Simulation summary

DFT-PBEsol predicts that the band of the symmetric C-H stretch of CH3 bonded to In (2 modes per cell) at the reacting site after the step InMe3 → InMe2* + Me* on p(2×2)-O on Ru(0001) at a quarter monolayer in hcp hollows (slab model with a cell area of 1.0 nm²) (remark: another conformer than in r2SCAN+rVV10; the product may have lower forms) has a mean internuclear distance r of the bonds taking part in the stretch of 1.102 angstrom.
r2SCAN on HSE06 geometries gives a fluorine–scandium defect pair (FO–ScHf) in ferroelectric orthorhombic HfO$_2$ (charge +1, spin 1/2, on the O site with 3 Hf at a mean 2.10 Å, about C1 symmetry, nucleus: O with 3 Hf at 2.03 to 2.23 Å, 2.56 Å from the atom with the most spin) (remark: a lower, rearranged state exists; the electron may be partly the host's own) a ¹⁷O nuclear quadrupole coupling e²Qq/h of 2.10 MHz and a site spin magnetisation (Voronoi-cell integration) of 0.128 electrons.
ωB97M-V/SMD//B3LYP-D4 gives H$_3$PO$_4$-mediated Zr–O bond scission in the ZrO$_2$ model cluster Zr(OH)$_3$-OZr(OH)$_3$ in water (plus 4 explicit H2O, etchant conc. 1 M, route beginning with attachment of the incoming group to the metal) (remark: this method missed its lab check; in ωB97M-V/SMD it lies below a neighboring minimum, so is no barrier from that side; includes the metal's uptake of water; the metal may hold too few waters; forms with a further bridge, which can be much lower, were left out) a ΔG(separated reactants → TS2) at 25 °C (H transfer) of -108.8 kJ/mol.
r2SCAN on HSE06 geometries gives a calcium–iron defect pair (CaGa–FeGa) in monoclinic Ga$_2$O$_3$ (charge +1, spin 3/2, on the Ga site with 6 O at a mean 2.00 Å and the Ga site with 6 O at a mean 2.00 Å, about C1 symmetry, nucleus: O with 1 Fe at 1.91 Å and 3 Ga at 1.91 to 2.25 Å, 1.91 Å from the atom with the most spin) (remark: the ground state is unsure; in a test radical the isotropic part was over 25% off the all-electron value) an isotropic hyperfine parameter a for ¹⁷O of -1.28 MHz and an A$_{dip}$(¹⁷O) (A∥ = A$_{iso}$ + 2A_dip) of 3.37 MHz.